An In atom (neighbours O at 2.06, 2.07, 2.16, 2.22 and 2.25 Å; nearest metal In at 3.15 Å; 4.41 Å from the defect) at an O vacancy (charge +1; the missing O was bonded to 1 In, 1 Ga and 1 Zn; nearest metals Ga at 1.7 Å, Zn at 2.1 Å, In at 2.2 Å, Zn at 2.8 Å and Zn at 3.0 Å) in a-InGaZnO<sub>4</sub> was studied in HSE06 on r2SCAN geometries (remark: not checked against measurements; a learned potential made the glass; this method's Ga and In couplings were 30 to 70% too small in two measured radicals; the isotropic part lacks core polarization; this form is never the stable one in HSE06), where its isotropic ¹¹⁵In hyperfine coupling equals 54.2 MHz, its principal ¹¹⁵In hyperfine value (smallest in size) equals 52.3 MHz, its principal ¹¹⁵In hyperfine value (middle in size) equals 52.5 MHz and its principal ¹¹⁵In hyperfine value (largest in size) equals 58.0 MHz.
Within HSE06 on r2SCAN geometries, an In atom (neighbours O at 2.08, 2.13, 2.16, 2.19 and 2.19 Å; nearest metal Zn at 3.12 Å; 4.81 Å from the defect) at an O vacancy (charge +1; the missing O was bonded to 1 In and 2 Ga; nearest metals Ga at 1.8 Å, In at 2.0 Å, Ga at 2.2 Å, Zn at 3.4 Å and In at 3.6 Å) in non-crystalline In–Ga–Zn oxide with [In]:[Ga]:[Zn] = 2:1:1 (remark: not checked against measurements; a learned potential made the glass; this method's Ga and In couplings were 30 to 70% too small in two measured radicals; the isotropic part lacks core polarization; this form is never the stable one in HSE06) is found to have an isotropic ¹¹⁵In hyperfine coupling of 102 MHz, a principal ¹¹⁵In hyperfine value (smallest in size) of 99.0 MHz, a principal ¹¹⁵In hyperfine value (middle in size) of 100 MHz and a principal ¹¹⁵In hyperfine value (largest in size) of 107 MHz.
An In atom (neighbours O at 2.12, 2.15, 2.19, 2.21, 2.26 and 2.43 Å; nearest metal Zn at 3.11 Å; 5.46 Å from the defect) at an O vacancy holding one H (charge 0; as H on metal; the missing O was bonded to 4 In; nearest metals In at 2.0 Å, In at 2.2 Å, In at 2.2 Å, In at 2.7 Å and Zn at 3.6 Å) in amorphous ternary oxide containing indium and zinc in a mole ratio of 2 to 1 was studied in r²SCAN (remark: not checked against measurements; a learned potential made the glass; it may ionize in a larger cell; this method's Ga and In couplings were 30 to 70% too small in two measured radicals; the isotropic part lacks core polarization; this form is never the stable one in HSE06), where its isotropic ¹¹⁵In hyperfine coupling equals 109 MHz, its principal ¹¹⁵In hyperfine value (smallest in size) equals 106 MHz, its principal ¹¹⁵In hyperfine value (middle in size) equals 107 MHz and its principal ¹¹⁵In hyperfine value (largest in size) equals 113 MHz.
Within LAK on r2SCAN geometries, an In atom (neighbours O at 2.13, 2.18, 2.22, 2.25 and 2.26 Å; H at 2.06 Å; nearest metal Ga at 3.08 Å; 2.06 Å from the defect) at an O vacancy holding one H (charge 0; as H on metal; the missing O was bonded to 2 In and 1 Ga; nearest metals Ga at 1.8 Å, In at 2.2 Å, In at 2.3 Å, Ga at 3.0 Å and Ga at 3.4 Å) in amorphous ternary oxide containing indium and gallium in a mole ratio of 1 to 2 (remark: not checked against measurements; a learned potential made the glass; the isotropic part lacks core polarization; this form is never the stable one in HSE06) is found to have an isotropic ¹¹⁵In hyperfine coupling of 68.9 MHz, a principal ¹¹⁵In hyperfine value (smallest in size) of 61.6 MHz, a principal ¹¹⁵In hyperfine value (middle in size) of 62.6 MHz and a principal ¹¹⁵In hyperfine value (largest in size) of 82.6 MHz.
Within HSE06 on r2SCAN geometries, an In atom (neighbours O at 2.05, 2.07 and 2.12 Å; nearest metal Zn at 2.73 Å; 1.63 Å from the defect) with the most spin in its sphere at an O vacancy (charge +1; the missing O was bonded to 1 In and 3 Zn; nearest metals In at 1.6 Å, Zn at 2.0 Å, Zn at 2.2 Å, Zn at 2.6 Å and Zn at 3.0 Å) in non-crystalline In–Ga–Zn oxide with [In]:[Ga]:[Zn] = 5:1:6 (remark: not checked against measurements; a learned potential made the glass; this method's Ga and In couplings were 30 to 70% too small in two measured radicals; the isotropic part lacks core polarization; this form is never the stable one in HSE06) is found to have an isotropic ¹¹⁵In hyperfine coupling of 2854 MHz, a principal ¹¹⁵In hyperfine value (smallest in size) of 2752 MHz, a principal ¹¹⁵In hyperfine value (middle in size) of 2757 MHz and a principal ¹¹⁵In hyperfine value (largest in size) of 3053 MHz.
An In atom (neighbours O at 2.08, 2.13 and 2.13 Å; nearest metal Ga at 3.01 Å; 1.65 Å from the defect) with the most spin in its sphere at an O vacancy (charge +1; the missing O was bonded to 2 In, 1 Ga and 1 Zn; nearest metals In at 1.7 Å, Ga at 1.8 Å, Zn at 2.6 Å, In at 2.6 Å and Ga at 3.7 Å) in non-crystalline In–Ga–Zn oxide with [In]:[Ga]:[Zn] = 1:3:2 was studied in r²SCAN (remark: not checked against measurements; a learned potential made the glass; this method's Ga and In couplings were 30 to 70% too small in two measured radicals; the isotropic part lacks core polarization; this form is never the stable one in HSE06), where its isotropic ¹¹⁵In hyperfine coupling equals 2973 MHz, its principal ¹¹⁵In hyperfine value (smallest in size) equals 2879 MHz, its principal ¹¹⁵In hyperfine value (middle in size) equals 2886 MHz and its principal ¹¹⁵In hyperfine value (largest in size) equals 3154 MHz.
Within r²SCAN, an In atom (neighbours O at 2.10, 2.13, 2.14, 2.15 and 2.18 Å; nearest metal Ga at 2.98 Å; 7.6 Å from the defect) at an O vacancy holding one H (charge 0; as H on metal; the missing O was bonded to 1 In, 1 Ga and 2 Zn; nearest metals Zn at 1.7 Å, Zn at 1.9 Å, Ga at 2.2 Å, In at 2.4 Å and Ga at 3.5 Å) in non-crystalline In–Ga–Zn oxide with [In]:[Ga]:[Zn] = 1:4:1 (remark: not checked against measurements; a learned potential made the glass; this method's Ga and In couplings were 30 to 70% too small in two measured radicals; the isotropic part lacks core polarization; this form is never the stable one in HSE06) is found to have an isotropic ¹¹⁵In hyperfine coupling of 84.4 MHz, a principal ¹¹⁵In hyperfine value (smallest in size) of 81.6 MHz, a principal ¹¹⁵In hyperfine value (middle in size) of 82.4 MHz and a principal ¹¹⁵In hyperfine value (largest in size) of 89.2 MHz.
An In atom (neighbours O at 2.06, 2.11, 2.20, 2.23 and 2.43 Å; nearest metal Ga at 3.08 Å; 2.0 Å from the defect) at an O vacancy (charge +1; the missing O was bonded to 2 In and 1 Ga; nearest metals In at 1.9 Å, In at 2.0 Å, Ga at 2.3 Å, Ga at 3.6 Å and Ga at 3.6 Å) in amorphous In-Ga oxide (In:Ga = 1:1) was studied in r²SCAN (remark: not checked against measurements; a learned potential made the glass; this method's Ga and In couplings were 30 to 70% too small in two measured radicals; the isotropic part lacks core polarization; this form is never the stable one in HSE06), where its isotropic ¹¹⁵In hyperfine coupling equals 966 MHz, its principal ¹¹⁵In hyperfine value (smallest in size) equals 928 MHz, its principal ¹¹⁵In hyperfine value (middle in size) equals 929 MHz and its principal ¹¹⁵In hyperfine value (largest in size) equals 1040 MHz.